DFT results

Q: What does r²SCAN+D3(BJ)-ATM give for Al₂AsGa₄Sb₅ (No. 5)?
A: The hole mass (harmonic mean over directions) is 0.127 m_e.

Task: estimate the vdW-DF3-opt1 result for BaCsH₆Ir (No. 216) (remark: doubtful).
Answer: hole mass (harmonic mean over directions) 7.477 m_e

Q: What does rVV10 give for a 2D slab of ordered In₀.₈₇₅Ga₀.₁₂₅Se₀.₆₂₅S₀.₃₇₅ (No. 6) (1 layer)?
A: The hole mass (harmonic mean over directions) is 3.849 m_e.

Q: What does r²SCAN+D3(BJ) give for Hf₄S₂Se₁₀TiZr (No. 1)?
A: The hole mass (harmonic mean over directions) is 0.264 m_e and the energy of mixing from Hf2TiSSe5 and Hf2ZrSSe5 in the Cm structure is 1.889 meV/atom.

Task: estimate the r²SCAN result for CuGa₂IS₃ (No. 1) (remark: doubtful).
Answer: hole mass (harmonic mean over directions) 1.188 m_e

Task: estimate the r²SCAN result for Be₅MgNiO₈ (No. 71).
Answer: hole mass (harmonic mean over directions) 1.082 m_e

Task: estimate the r²SCAN+D3(BJ)-ATM result for Cl₆KV (No. 216) (remark: doubtful).
Answer: hole mass (harmonic mean over directions) 1.505 m_e

Task: estimate the PBEsol result for AsSbSiZn (No. 24).
Answer: hole mass (harmonic mean over directions) 0.092 m_e, shear modulus (Hill average) 36.60 GPa, Young's modulus (Hill average) 92.28 GPa, highest zone-centre vibration of the computed cell 360.7 cm⁻¹, Poisson's ratio (Hill average) 0.261 and longitudinal speed of sound in a polycrystal 4.756 km/s